DFT (r2SCAN) predicts that substitutional As on Si sites at the (114)[1-10] symmetric tilt grain boundary of C11b-WSi2 (replacing Si at the most open boundary site, coverage of one solute atom per 0.82 nm²) (remark: not checked against measurements) has a segregation energy relative to a substitutional site in bulk WSi2 (negative = favorable segregation) of -0.66 eV.